Calculated properties

rhombohedral perovskite GaLaO₃ / PBEsol (remark: doubtful: it includes the strain energy of another functional's geometry) / ΔHf -2.81 eV/atom
CrSeTe (P3m1) / PBEsol (remark: doubtful: it includes the strain energy of another functional's geometry) / ΔHf -0.30 eV/atom
trigonal Cs₃Sn₂PbI₉ (P3̄m1) / r²SCAN / ΔHf -1.24 eV/atom
orthorhombic Mn₃Fe₂RuAs₃ (Amm2) / PBE+rVV10L (remark: doubtful: it includes the strain energy of another functional's geometry) / ΔHf -0.20 eV/atom
monoclinic SnSi₂CGe₂ (Cm) / PBEsol / ΔHf 0.34 eV/atom
monoclinic ordered BiSbS₁.₅Te₁.₅ (C2/m) / revTPSS (remark: doubtful: it includes the strain energy of another functional's geometry) / ΔHf -0.21 eV/atom
monoclinic ordered TiS₁.₅Se₀.₅ (Cm) / PBE+D3(BJ) / ΔHf -1.21 eV/atom
orthorhombic ordered In₀.₅Ga₀.₂₅Al₀.₂₅Sb₀.₇₅As₀.₂₅ (Pmm2) / PET-OMat-S (machine-learned potential) / ΔHf -0.14 eV/atom
cubic CoCu₃ (Pm3̄m) / PBEsol / ΔHf 0.19 eV/atom
γ-lithium metaaluminate / PBEsol / ΔHf -2.75 eV/atom; vs expt.: formation enthalpy = -1188.7 kJ/mol (γ, 298.15 K, solution calorimetry)
Sr4AlTaO8 (C2/m) / r²SCAN / ΔHf -3.25 eV/atom
monoclinic CoFe (P2/c) / PBEsol / ΔHf 0.02 eV/atom
monoclinic Sn₂Ge₄Se₃Te₃ (Cm) / SevenNet-l3i5 (machine-learned potential) / ΔHf -0.22 eV/atom
KYCdAs2 (Cmc21) / PET-MAD-S 1.6 (machine-learned potential) / ΔHf -0.91 eV/atom
monoclinic ordered Ga₀.₂₅Al₀.₇₅As (Cc) / PBEsol / ΔHf -0.40 eV/atom
orthorhombic K₄NaAgCl₆ (Cmmm) / PET-OMat-S (machine-learned potential) / ΔHf -1.79 eV/atom
monoclinic ordered Ge₀.₅Si₀.₅P (Cm), sheet, 1 layer thick / r2SCAN+D3(BJ)-ATM / ΔHf -0.03 eV/atom
Li4RhH4 (I4/m) / PBE / ΔHf -0.41 eV/atom
tetragonal tantalum tetratelluride (P4/mcc) / AM05 (remark: doubtful: it includes the strain energy of another functional's geometry) / ΔHf -0.27 eV/atom
In2AlGa5 (Fmmm) / PBE / ΔHf 0.04 eV/atom
rhombohedral Y₂LuScO₆ (R3) / r²SCAN (remark: doubtful: it includes the strain energy of another functional's geometry) / ΔHf -3.92 eV/atom
tetragonal ordered Ge₀.₇₅Si₀.₂₅ (P4̄m2) / LDA (remark: doubtful: it includes the strain energy of another functional's geometry) / ΔHf 0.01 eV/atom
tetragonal HfZr₂TaO₈ (I4̄2m) / MACE-MPA-0 (machine-learned potential) / ΔHf -3.36 eV/atom
Na3AsSe3 (P213) / LDA (remark: doubtful: it includes the strain energy of another functional's geometry) / ΔHf -0.77 eV/atom
trigonal ScAlSe₃ (P3m1), sheet, 1 layer thick / rev-vdW-DF2 / ΔHf -1.23 eV/atom
monoclinic ordered PtTe₀.₂₅S₀.₂₅Se₁.₅ (Pm) / rev-vdW-DF2 (remark: doubtful: it includes the strain energy of another functional's geometry) / ΔHf -0.36 eV/atom
TiNbMn4 (P63mc) / PBEsol (remark: doubtful: it includes the strain energy of another functional's geometry) / ΔHf -0.21 eV/atom
WC-type MoN (P-6m2) / AM05 (remark: doubtful: it includes the strain energy of another functional's geometry) / ΔHf -0.43 eV/atom; vs expt.: MoN (phase not stated): formation enthalpy = -70 kJ/mol
trigonal hafnium ditelluride (P3̄m1), sheet, 1 layer thick / revPBE (remark: doubtful: it includes the strain energy of another functional's geometry) / ΔHf -0.86 eV/atom
FeS (Pnma) / PBE / ΔHf -0.27 eV/atom; vs expt.: FeS (pyrrhotite-α): formation enthalpy = -100 kJ/mol, or -0.5182 eV/atom (298 K)
K3NaS2O8 (P-3m1) / PBEsol / ΔHf -1.97 eV/atom
3R-MoSSe, sheet, 1 layer thick / rev-vdW-DF2 / ΔHf -0.78 eV/atom